| Compound | Space group | System | Functional | Remark | Result |
|---|---|---|---|---|---|
| a-In–Ga–Zn–O with cation ratio In:Ga:Zn = 3:2:1 | - | Ga atom (bonded to 4 O; 3.76 Å from the defect) at an O vacancy (charge 0; the missing O was bonded to 1 In and 2 Ga; nearest metals Ga at 1.5 Å, Ga at 1.7 Å, In at 2.7 Å, Ga at 3.3 Å and Zn at 3.6 Å) | r²SCAN | such values missed their lab check; a learned potential made the glass | ⁷¹Ga QCC (C_Q) 17.9 MHz; quadrupolar asymmetry parameter η_Q 0.19 |
| cubic AuAl2 | Fm-3m, cubic | zirconium atom occupying an aluminum lattice site, chemical potentials bounded by the elemental phases or spontaneous vacancy formation, competing compounds not considered | PBEsol on r²SCAN geometries | not checked against measurements | dissolution energy of Zr from bulk Zr (Au-rich) 0.00 eV; dissolution energy of Zr from bulk Zr (Al-rich) 0.68 eV |
| Ge-I | - | silicon–sulfur defect pair (Si_Ge–S_Ge), experimental lattice parameters, q = +1, S = 1/2, approximately Cs symmetry | PBEsol on HSE06 geometries | - | combined contribution of all germanium atoms to the net spin magnetisation 0.89 electrons; combined contribution of all sulfur atoms to the net spin magnetisation 0.08 electrons; combined contribution of all silicon atoms to the net spin magnetisation 0.04 electrons |
| N-vacancy defect near the interface between Si3N4 and Si(111) | - | d = 5.4 Å from interface 1 into a-Si3N4, local coordination 3 × Si | HSE06 | one site in one model; the defect moves or rebonds away from this site; this method missed its lab check; includes rebonding | configuration-coordinate difference ΔQ between the +1 and -1 charge states 10.4 amu^½ Å |
| bare (100) face of MgO | - | C atom (in a molecule with no bond to the surface; bonded to 3 C and Ru; one of 2 alike) of intact adsorbed Ru(EtCp)2, coverage 0.71 × 10¹⁴ cm⁻² | r²SCAN ΔSCF on r²SCAN+rVV10 geometries | its lab check passed, but had no case like this | C 1s binding energy (referenced to the vacuum level of the adsorbate-free surface, calibrated to one measured line) 289.31 eV |
| amorphous Ga-Zn oxide (Ga:Zn = 5:1) | - | Ga atom (bonded to 5 O; 3.48 Å from the defect) at an O vacancy holding one H (charge +1; as H on metal; the missing O was bonded to 2 Ga and 1 Zn; nearest metals Ga at 2.0 Å, Ga at 2.0 Å, Zn at 2.6 Å, Ga at 3.1 Å and Ga at 3.3 Å) | HSE06 on r²SCAN geometries | such values missed their lab check; a learned potential made the glass; the sign means little, as η is near 1 | ⁷¹Ga QCC (C_Q) -17.6 MHz |
| shorted FeCAP made of (001)-oriented Pca21 Hf0.5Zr0.5O2 and W(110) electrodes | - | 8 cation planes thick, ordered alloy, bcc W strained to fit the film, single domain, polarization counted from cubic fluorite, with Ge in place of all the outermost cations at its top interface, polarized away from the top interface | PBEsol with a finer k-mesh on r²SCAN+rVV10 geometries | the same calculation in HSE06 missed its lab check; an interface reacted | electron barrier height for polarization directed away from the interface 2.41 eV; Φ_n (P pointing toward the interface) 1.77 eV; p-type Schottky barrier with polarisation pointing away from the interface 1.66 eV; hole Schottky barrier height with polarization pointing toward the interface 2.31 eV |
| heavily Cd-doped InAlP2 (P-4m2) with 6.25% substitution on the In sublattice (6.8×10²⁰ cm⁻³) | - | neutral dopants arranged periodically in an ordered alloy, fixed undoped r2SCAN cell, without spin-orbit interaction | HSE06 on r²SCAN geometries | this method missed its lab check | calculated shift in band-gap energy when the undoped host is given as many holes, balanced by a uniform negative background charge -0.005 eV; optical mass of the pristine host at the same hole density with compensating jellium 0.621 mₑ; unscreened plasma frequency ħω_p (undoped host, same hole density, compensating jellium) 1.23 eV |
| gaseous BH2(SiMe3) | - | name: (trimethylsilyl)borane | binary-encounter-Bethe (BEB) theory on G0W0 levels//ωB97X-D3(BJ) | not checked against measurements | incident electron energy at maximum ionization cross section 67 eV |
| formation of Ir(CH2CHCH2)2* and CH2CHCH2* from Ir(CH2CHCH2)3* on the (211) facet of Ir already carrying 2.2 CH2CHCH2* per nm² | - | slab cell with a surface area of 1.82 nm² | harmonic transition-state theory on r²SCAN+rVV10//rev-vdW-DF2 | the same calculation in rev-vdW-DF2 missed its lab check on clean surfaces' barriers; may be too fast, as any rise to the separated fragments isn't counted | lg(k_fwd/s⁻¹) at 200 °C 7.2; lg(k_fwd/s⁻¹) at 300 °C 8.2; lg(k_fwd/s⁻¹) at 400 °C 9.0; common logarithm of the reaction probability per surface collision from the gas phase at 300 °C, layer blocking not included 0.0 |
| HBr/GeO2(110) (rutile, 3.7 molecules nm⁻² adsorbed on the clean surface) | - | reaction HBr(g) → HBr(surface, split or whole), 1.07 nm² slab cell | RPBE//r²SCAN+rVV10 | not checked against measurements; sensitive to the slab's thickness | ΔE_r averaged over coverage from 0 to this value -0.68 eV; mean energy change of the reaction on going from 2.8 nm⁻² to this coverage 0.08 eV |
| wurtzite AlN | - | hafnium–beryllium defect pair (Hf_Al–Be_Al), charge -1, spin 1/2, about C1 symmetry, nucleus: N with 4 Al at 1.87 to 1.90 Å, 3.5 Å from the atom with the most spin | r²SCAN on HSE06 geometries | - | e²Qq/h (¹⁴N) -0.12 MHz; local spin population from Voronoi analysis 0.040 electrons |
| [Ce(C3H6NO2)(H2O)7]²⁺ dissolved in water | - | capped square antiprismatic, doublet, ligand bound by 1 amine N and 1 carboxyl O; ligand, in any protonation state: L-alaninate | B3LYP-D4/C-PCM with 12 explicit outer waters | - | avg. d(Ce–O_carboxyl) 2.461 Å; Ce–N(ligand amine) distance (mean) 2.686 Å; mean Ce–O(aqua) distance 2.652 Å; no. of H-bonds donated to outer H₂O 14; number of hydrogen bonds accepted from outer-sphere water molecules 7 |
| amorphous Ga2O3 | - | O atom (neighbours Ga at 1.82 Å (which has 4 O), Ga at 1.93 Å (5 O), Ga at 1.95 Å (5 O)), defect-free, quenched sample 8, 1 eV broadening, energy scale calibrated to ZnO's measured peak | LAK with a full core hole on r²SCAN geometries | such values missed their lab check; a learned potential made the glass | leading-edge position of the O K-edge XAS at σ_abs = 0.25 Mb 532.46 eV; spectral centroid E_c of the oxygen K-edge absorption in the range 528 to 548 eV 538.98 eV; energy of the 1st of 4 peaks in the oxygen K-edge X-ray absorption spectrum 535.5 eV; O K-edge absorption peak energy (2nd of 4 peaks) 539.4 eV; oxygen K-edge NEXAFS peak position (3rd peak out of 4) 542.7 eV; position of the 4th of 4 absorption peaks at the O K edge 546.3 eV |
| a-In–Ga–Zn–O with cation ratio In:Ga:Zn = 2:1:3 | - | 36 Zn atoms, melt-quench model no. 5, without defects | r²SCAN with semicore states | such values missed their lab check; a learned potential made the glass | absolute zinc-67 quadrupolar coupling C_Q averaged over all zinc atoms 21.9 MHz; mean absolute ⁶⁷Zn quadrupolar coupling constant C_Q over the 29 sites coordinated by 4 O atoms 21.5 MHz; mean absolute ⁶⁷Zn quadrupolar coupling constant C_Q over the 6 sites coordinated by 5 O atoms 19.0 MHz |
| NbN | P-6m2 | Hf on Nb's site | r²SCAN | - | QTAIM atomic charge q(Hf) 1.90 e; atomic magnetic moment of hafnium 0 Bohr magnetons; defect relaxation volume 1.7 Å³; closest Hf-N contact 2.25 Å; closest Hf-Nb contact 2.89 Å |
| heavily C-doped GaAlAs2 (P-4m2) with 3.12% substitution on the Al sublattice (3.4×10²⁰ cm⁻³) | - | neutral dopants arranged periodically in an ordered alloy, fixed undoped r2SCAN cell, without spin-orbit interaction | LAK on r²SCAN geometries | not checked against measurements | calculated E_C − E_V of the undoped host 1.812 eV |
| RhCl3···SiF2 reactant complex on the gas-phase insertion pathway to Rh(SiClF2)Cl2 | - | S = 0 | ωB97X-D3(BJ) | a ground state's spin is unsure | relative entropy at 298 K and 1 bar (vs. separated reactants) -158.4 J/(mol K) |
| initially clean TiN(100) surface with H added to a coverage of 5.6 × 10¹⁴ cm⁻² | - | recoil ejection of TiH from the surface, 9.044 eV outward normal kick, whole TiH moiety with shared ligands, anchored by 4 Ti-N and 3 H-Ti bonds, Ti 2.37 Å below the highest atom, 0.71 nm² cell, 0 K, 1 trajectory | r²SCAN molecular dynamics | - | maximum atomic displacement in the slab as the TiH clears the surface 0.49 Å |
| surface reaction CH2C(C)CH2* → CH2C(C)CH* + H* over η2-CuAl(001) (Al/Cu termination, b < c < a setting) | - | - | optB88-vdW//rev-vdW-DF2 | the same calculation in rev-vdW-DF2 missed its lab check | forward barrier E_a,fwd, referenced to the adsorbed reactant 1.89 eV |
| Zn-doped BAs (F-43m, 5.7×10²⁰ cm⁻³, 1.56% of B sites substituted) | - | host at its undoped r2SCAN lattice constants, with an ordered array of neutral impurities | r²SCAN | not checked against measurements | change in the hole Fermi energy due to spin-orbit coupling (measured down from the valence band edge, rigid-band undoped host, same hole count) 0.062 eV |
| polar orthorhombic HfO2 (space group Pca2_1) with 3.12% of the cations replaced by Si and 3.12% by Ce | - | fully relaxed Hf30SiCeO64 supercell, one special quasi-random structure | GGA-PBEsol | - | ⟨ε^S⟩, static relative permittivity 23.6; static dielectric constant along the long a axis at fixed strain 20.5; ε_22(0), electronic plus ionic, at fixed strain 26.0; static dielectric tensor component ε_33 at fixed strain, with 3 along the polar axis c 24.4 |
| adsorbed cyclo[CH(SiCl3)CHCHCHCH] on the Si-terminated Mo5Si3(110) surface | - | - | rev-vdW-DF2 | this method missed its lab check | adsorption energy ΔE_ads (exothermic negative) -1.70 eV; formation energy (gas-phase reference states: HCl, SiH4, CH4, H2) 1.74 eV |
| sphalerite ZnSe | - | fluorine atom occupying a selenium lattice site, q = +1, F relaxed off-site, no electron–phonon scattering, defect density 1e20 cm⁻³ | HSE06 (partly with r²SCAN force constants) + T-matrix and Boltzmann transport | the same calculation in r2SCAN missed its lab check on dopants that give free carriers; the defect's scattering is probably a little low | phonon thermal conductivity at 200 K 11.9 W m-1 K-1; phonon thermal conductivity at 400 K 7.16 W m-1 K-1; phonon thermal conductivity at 600 K 5.07 W m-1 K-1 |
| wurtzite GaN | P63mc, hexagonal | zinc–iron defect pair (Zn_Ga–Fe_Ga), μ_tot(q = 0) = 4 μB, μ_tot(q = -1) = 5 μB, q = 0 in a metastable atomic configuration | DD-r²SCAN | such values missed their lab check | vertical emission energy for radiative electron capture at charge state 0 2.42 eV; vertical photoionization energy for electron emission from charge state -1 3.22 eV; vertical emission energy for radiative hole capture at charge state -1 0.47 eV; vertical photoionization energy for hole emission from charge state 0 1.27 eV |
| indium gallium oxide (amorphous, 1 In per 2 Ga) | - | O vacancy holding one H (charge 0; as H on metal; the missing O was bonded to 4 In; nearest metals In at 2.0 Å, In at 2.3 Å, In at 2.4 Å, Ga at 3.4 Å and Ga at 3.6 Å) | HSE06 on r²SCAN geometries | not checked against measurements; a learned potential made the glass; it may ionize in a larger cell; this form is never the stable one in HSE06 | root-mean-square width of the entire electron spin resonance spectrum arising from indium, gallium and hydrogen hyperfine interactions 386.3 mT; standard deviation σ of the entire In, Ga and H hyperfine pattern in ESR after removing the nucleus with the largest contribution 64.9 mT; spin participation ratio (as a fraction of a cell of about 180 atoms) 0.089 |
| gallium zinc oxide (amorphous, 1 Ga per 5 Zn) | - | Zn atom (bonded to 4 O; 3.75 Å from the defect) at interstitial H (charge -1; as a hydroxyl; nearest metals Zn at 2.3 Å, Zn at 2.3 Å, Ga at 2.4 Å, Zn at 2.4 Å and Zn at 2.6 Å) | LAK on r²SCAN geometries | such values missed their lab check; a learned potential made the glass; it may ionize in a larger cell; metals trap two of the electrons, and in HSE06 such forms are almost never as stable as charge +1; the sign means little, as η is near 1 | ⁶⁷Zn quadrupole coupling C_Q (eQV_zz/h) 29.4 MHz |
| diamond cubic Si | Fd-3m, cubic | tellurium–selenium defect pair (Te_Si–Se_Si), spin-polarized, total moment 1 μB at charge state +1 and 0 μB at charge state 0 | HSE06 | depends on the cell's size; such values missed their lab check | relaxation energy in charge state +1, from the equilibrium geometry of charge state 0 0.01 eV; S_HR in charge state +1, from the geometry of charge state 0 0.88; effective phonon energy at charge +1, +1/0 configuration coordinate 16 meV; relaxation energy in charge state 0, from the equilibrium geometry of charge state +1 0.01 eV; S_HR in charge state 0, from the geometry of charge state +1 0.85; effective phonon energy at charge 0, +1/0 configuration coordinate 16 meV |
| bare bixbyite Y2O3(111) | - | reaction Y(OCH3)2* + CH3OH(g) → Y(OCH3)3* + H* (on O) at a top Y atom (originally bonded to 5 O), 1.94 nm² cell | RPBE//r²SCAN+rVV10 | not checked against measurements | reaction energy of the ligand uptake step -0.81 eV |
| bare m-HfO2(-111) surface | - | surface Hf atom (bonded to 6 O and H; 1.4 Å below the adsorbate-free surface's top heavy atom) beside intact adsorbed SiH2(NHtBu)2, coverage 0.76 × 10¹⁴ cm⁻² | HSE06 ΔSCF on r²SCAN+rVV10 geometries | its lab check passed, but had no case like this; its calibration, in a metal, may not carry over; at best metastable, as a reacted form is lower; less sure for a transition metal in a compound | Hf 4f7/2 binding energy (referenced to the vacuum level of the adsorbate-free surface, calibrated to one measured line) 21.60 eV |
| TiAlN2 | I41/amd | interstitial Rh, an ordered alloy | r²SCAN | not checked against measurements | solution energy of Rh relative to bulk Rh 8.34 eV |
| bare W(110) | - | one impact of a neutral 5 eV H atom, incident along the normal, on a line that passes 0.87 Å from W at the top and 0.84 Å from W 2.1 Å below the top, slab at 0 K, depths below the host's highest atom, negative above it | r²SCAN molecular dynamics | one trajectory, not a mean; leaves out the loss to the electrons, which may be larger | projectile depth position (t = 0.3 fs) -2.71 Å; projectile depth position (t = 2.1 fs) -2.08 Å; projectile depth position (t = 3.8 fs) -1.44 Å; projectile depth position (t = 5.7 fs) -0.83 Å; projectile depth position (t = 6 fs) -0.76 Å; projectile depth position (t = 7.8 fs) -0.53 Å |